Calculated properties

hybrid DFT (HSE06) run on CaB2S4 (space group Cc), neutral B vacancy (3-fold site), 42-atom cell, from the pure elements finished: ΔEf = 2.58 eV
hybrid DFT (HSE06) run on Ni2B (space group Fm-3m, No. 225), V_B (q = 0), 24-atom cell, B-rich growth conditions (remark: doubtful: it includes the strain energy of another functional's geometry) finished: ΔEf = 2.37 eV
DFT (LDA) run on HfTaW2Si2 (space group Fmm2, No. 42), V_Hf (q = 0), 36-atom cell, μi = μi(pure element) (remark: doubtful: it includes the strain energy of another functional's geometry) finished: ΔEf = 3.17 eV
MACE-MPA-0 (machine-learned potential) run on BaPt4In (space group F-43m), neutral In-on-Pt antisite, 24-atom cell, from the pure elements finished: ΔEf = 0.04 eV
MACE-MPA-0+D3(BJ) (machine-learned potential) run on Sn4GeSe10 (space group P-3m1, No. 164), V_Se (q = 0) (site 5 of 5), 45-atom cell, μi = μi(pure element) finished: ΔEf = 1.33 eV
vdW-DF2 run on Cd6STe5 (space group C222, No. 21), V_Cd (q = 0) (next to 4 Te), 24-atom cell, μi = μi(pure element) (remark: doubtful: it includes the strain energy of another functional's geometry) finished: ΔEf = 1.41 eV
PET-MAD-S 1.6 (machine-learned potential) run on CaLa2Bi9 (space group P4/mmm, No. 123), V_Bi (q = 0) (site 1 of 4), 24-atom cell, μi = μi(pure element) finished: ΔEf = -0.05 eV
DFT-PBEsol run on Sr9In3O2 (space group P-3m1, No. 164), In_i (q = 0), 28-atom cell, μi = μi(pure element) finished: ΔEf = 2.43 eV
DFT-PBEsol run on TaPd6Te (space group P4/mmm), neutral Te vacancy, 32-atom cell, from the pure elements finished: ΔEf = 1.48 eV
rev-vdW-DF2 run on YPt3P (space group Pm, No. 6), Y_i (q = 0), 30-atom cell, μi = μi(pure element) (remark: doubtful: it includes the strain energy of another functional's geometry) finished: ΔEf = 0.93 eV
MACE-MPA-0 (machine-learned potential) run on InGa5AlSb7 (space group Cm, No. 8), Al_i (q = 0), 28-atom cell, μi = μi(pure element) finished: ΔEf = 1.49 eV
DFT-PBEsol run on GaAl3N3As (space group P3m1), neutral As vacancy, 32-atom cell, from the pure elements finished: ΔEf = -0.93 eV
DFT (LDA) run on Cd4Hg3SeTe6 (space group P1, No. 1), V_Te (q = 0) (site 3 of 6), 28-atom cell, μi = μi(pure element) (remark: doubtful: it includes the strain energy of another functional's geometry) finished: ΔEf = 3.08 eV
DFT (r2SCAN) run on Al2PSb (space group R3m, No. 160), V_Al (q = 0) (next to 3 P and 1 Sb), 72-atom cell, μi = μi(pure element) (remark: doubtful) finished: ΔEf = 3.36 eV
DFT-PBEsol run on SrPdAg4 (space group F-43m, No. 216), Pd_Ag (q = 0), 24-atom cell, μi = μi(pure element) finished: ΔEf = -0.31 eV
DFT (r2SCAN) run on Ti10Al3Sb3 (space group P-62m, No. 189), Ar_i (q = 0), 32-atom cell, μi = μi(pure element) finished: ΔEf = 4.26 eV